Calculations on an ordered monolayer of the silanetriol C11H24O3Si (O-H* + R-Si(OH)3 → O-Si(OH)2R* + H2O, R = undec-10-enyl) on 4H-SiC(0001), with one OH on each top Si atom (4.07 molecules per nm², 1 per cell) with BEEF-vdW on rev-vdW-DF2 geometries (remark: this kind of calculation missed its lab check; on the hexagonally stacked one of this polytype's two terraces; such changes were mostly too negative; the silanes aren't cross-linked; the uncoated slab has two close forms, which differ in work function) yield a coating-induced work function change Δφ from the vacuum level shift under flat-band conditions of 1.23 eV. With optB88-vdW on rev-vdW-DF2 geometries, we obtain for an ordered monolayer of the amine C10H6F17N (R-NH2 → RNH2*, R = 1H,1H,2H,2H-perfluorodecyl) on pristine TiN(100) (2.8 molecules per nm², 1 per cell) (remark: this kind of calculation missed its lab check; such changes were mostly too negative; noisy by about 0.05 eV) a Φ_coated − Φ_uncoated of -0.30 eV. With r2SCAN+rVV10 on rev-vdW-DF2 geometries, we obtain for an ordered monolayer of the amine C10H6F17N (R-NH2 → RNH2*, R = 1H,1H,2H,2H-perfluorodecyl) on pristine (111) facet of Ni (3.21 molecules per nm², 1 per cell) (remark: this kind of calculation missed its lab check; such changes were mostly too negative) a Φ_coated − Φ_uncoated of -1.32 eV. With rev-vdW-DF2, we obtain for an ordered monolayer of the carboxylic acid C7HF5O2 (R-COOH → RCOO* + H*, R = pentafluorophenyl, H* on a surface anion) on bare monoclinic HfO2(-111) (2.29 molecules per nm², 1 per cell) (remark: this kind of calculation missed its lab check; such changes were mostly too negative) a coating-induced work function change Δφ from the vacuum level shift under flat-band conditions of -0.58 eV. With BEEF-vdW on rev-vdW-DF2 geometries, we obtain for an ordered monolayer of C6H6O (R-OH → RO* + H*, R = phenyl, H* on a surface anion) on bare anatase TiO₂(101) slab (2.58 molecules per nm², 1 per cell) (remark: this kind of calculation missed its lab check; such changes were mostly too negative) a coating-induced work function change Δφ from the vacuum level shift under flat-band conditions of -0.91 eV. With BEEF-vdW on rev-vdW-DF2 geometries, we obtain for an ordered monolayer of the amine C10H6F17N (R-NH2 → RNH2*, R = 1H,1H,2H,2H-perfluorodecyl) on pristine RuAl(110) (2.66 molecules per nm², 1 per cell) (remark: this kind of calculation missed its lab check; r2SCAN+rVV10's magnetism here may be an artefact; such changes were mostly too negative) a Φ_coated − Φ_uncoated of -0.99 eV. Calculations on an ordered monolayer of the amine C4H11N (R-NH2 → RNH2*, R = butyl) on pristine (111) facet of Pd (4.36 molecules per nm², 2 per cell) with r2SCAN+rVV10 on rev-vdW-DF2 geometries (remark: this kind of calculation missed its lab check; r2SCAN+rVV10's magnetism here may be an artefact; such changes were mostly too negative) yield a Φ_coated − Φ_uncoated of -2.94 eV. Calculations on an ordered monolayer of the amine C18H39N (R-NH2 → RNH2*, R = octadecyl) on pristine (0001) facet of Ti (4.49 molecules per nm², 1 per cell) with r2SCAN+rVV10 on rev-vdW-DF2 geometries (remark: this kind of calculation missed its lab check; r2SCAN+rVV10's magnetism here may be an artefact; such changes were mostly too negative; without spin, though the layer may be magnetic) yield a Φ_coated − Φ_uncoated of -2.95 eV. Calculations on an ordered monolayer of the thiol C6HF5S (R-SH → RS* + ½ H2, R = pentafluorophenyl) on pristine (111) facet of Ir (3.14 molecules per nm², 2 per cell) with BEEF-vdW on rev-vdW-DF2 geometries (remark: this kind of calculation missed its lab check; such changes were mostly too negative; a ring has leant over, and binds through its carbons) yield a Φ_coated − Φ_uncoated of -0.19 eV. Calculations on an ordered monolayer of the carboxylic acid C13H26O2 (R-COOH → RCOO* + ½ H2, R = dodecyl) on bare Pt(111) (4.28 molecules per nm², 2 per cell) with r2SCAN+rVV10 on rev-vdW-DF2 geometries (remark: this kind of calculation missed its lab check; such changes were mostly too negative) yield a Φ_coated − Φ_uncoated of -2.07 eV. With rev-vdW-DF2, we obtain for an ordered monolayer of the sulfonic acid C10H5F17O3S (R-SO3H → RSO3* + ½ H2, R = 1H,1H,2H,2H-perfluorodecyl) on pristine (111) facet of Al (2.9 molecules per nm², 1 per cell) (remark: this kind of calculation missed its lab check; such changes were mostly too negative; a thicker slab binds a little more weakly) a Φ_coated − Φ_uncoated of 0.08 eV. Calculations on an ordered monolayer of the carboxylic acid C13H26O2 (R-COOH → RCOO* + ½ H2, R = dodecyl) on bare TiC(100) (4.29 molecules per nm², 2 per cell) with r2SCAN+rVV10 on rev-vdW-DF2 geometries (remark: this kind of calculation missed its lab check; such changes were mostly too negative) yield a Φ_coated − Φ_uncoated of -0.48 eV. With r2SCAN+rVV10 on rev-vdW-DF2 geometries, we obtain for an ordered monolayer of the sulfonic acid C6H6O3S (R-SO3H → RSO3* + ½ H2, R = phenyl) on pristine (0001) facet of Ru (3.17 molecules per nm², 1 per cell) (remark: this kind of calculation missed its lab check; such changes were mostly too negative) a Φ_coated − Φ_uncoated of -2.74 eV. Calculations on an ordered monolayer of the amine C18H39N (R-NH2 → RNH2*, R = octadecyl) on pristine RuO₂(110) (3.4 molecules per nm², 2 per cell) with optB88-vdW on rev-vdW-DF2 geometries (remark: this kind of calculation missed its lab check; r2SCAN+rVV10's magnetism here may be an artefact; such changes were mostly too negative; noisy by about 0.05 eV; without spin, though the layer may be magnetic) yield a Φ_coated − Φ_uncoated of -1.91 eV. With r2SCAN+rVV10 on rev-vdW-DF2 geometries, we obtain for an ordered monolayer of the alcohol C10H5F17O (R-OH → RO* + H*, R = 1H,1H,2H,2H-perfluorodecyl, H* on a surface anion) on bare tetragonal SrTiO3(001), TiO2-ended (3.3 molecules per nm², 1 per cell) (remark: this kind of calculation missed its lab check; such changes were mostly too negative) a coating-induced work function change Δφ from the vacuum level shift under flat-band conditions of 0.60 eV. With optB88-vdW on rev-vdW-DF2 geometries, we obtain for an ordered monolayer of the amine C6H7N (R-NH2 → RNH2*, R = phenyl) on adsorbate-free θ-phase TaN(0001) with Ta as the top layer (3.36 molecules per nm², 1 per cell) (remark: this kind of calculation missed its lab check; such changes were mostly too negative; noisy by about 0.05 eV; a ring has leant over, and binds through its carbons) a Φ_coated − Φ_uncoated of -2.55 eV.